Task: estimate the r²SCAN result for monoclinic CoPd4Pt3 (space group C2/m, no. 12).
Answer: 3d-projected electron count per Co site in the occupied bands 7.5, occupied Co 3d band centre relative to EF -2.67 eV, 4d-projected electron count per Pd site in the occupied bands 9.3, occupied Pd 4d band centre relative to EF -2.82 eV, 5d-projected electron count per Pt site in the occupied bands 9.0 and occupied Pt 5d band centre relative to EF -3.20 eV